Q: What does r²SCAN+rVV10 give for ZrO2 in the polar orthorhombic phase (space group Pca2_1, No. 29) with uncompensated V_O on 6.25% of O sites (fully relaxed Zr32O60 supercell)?
A: The mean Bader charge of Zr is 2.53 e and the mean Bader charge of O is -1.35 e.

Q: What does r²SCAN+rVV10 give for monoclinic (P21/c) ZrO2 (clamped to the polar phase's (011) plane at -3% biaxial strain, in its own lowest orientation)?
A: The mean Bader charge of Zr is 2.69 e and the mean Bader charge of O is -1.34 e.

Task: estimate the r²SCAN+rVV10 result for Zr:HfO2 in the monoclinic P21/c structure at 25% cation substitution, the dopants filling consecutive adjacent cation planes normal to the polar phase's c axis (fully relaxed Hf24Zr8O64 supercell).
Answer: mean Bader charge of Zr 2.68 e, mean Bader charge of Hf 2.72 e and mean Bader charge of O -1.36 e

Q: What does r²SCAN+rVV10 give for non-polar orthorhombic (Pbcn) HfO2 with Zr on 75% of the cation sites, with the dopants filling adjacent cation planes in turn, normal to the polar phase's b axis (stress-free, Zr24Hf8O64 cell)?
A: The mean Bader charge of Zr is 2.70 e, the mean Bader charge of Hf is 2.73 e and the mean Bader charge of O is -1.36 e.

Task: estimate the r²SCAN+rVV10 result for ZrO2 in the polar orthorhombic phase (space group Pca2_1, No. 29) with uncompensated V_O on 3.12% of O sites ((001) epilayer, biaxial strain ε∥ = 0%, cell contents Zr32O62).
Answer: mean Bader charge of Zr 2.61 e and mean Bader charge of O -1.35 e

Task: estimate the r²SCAN+rVV10 result for the antipolar o-phase (Pbca) of ZrO2 in which N replaces 6.25% of the host anions and charge-balancing vacancies take up 3.12% of the O sublattice (fully relaxed Zr32O58N4 supercell).
Answer: mean Bader charge of Zr 2.66 e, mean Bader charge of O -1.35 e and mean Bader charge of N -1.73 e